- Ag2 Al3 Co1 (P3m1), AFM, alternating (0001) planes: DFT-PBEsol cell volume per atom 15.0 Å3/atom
- Al1 Ga4 N6 Sc1 (Cm), uniaxial strain ε = -3.6% along [001]: DFT-r2SCAN cell length a 11.91 Å, lattice parameter b 3.249 Å, c 7.357 Å, volumetric mass density 5.226 g cm⁻³, mean nearest-neighbour (NN) spacing 1.927 Å, shortest center-to-vertex distance in the Al coordination polyhedron 1.873 Å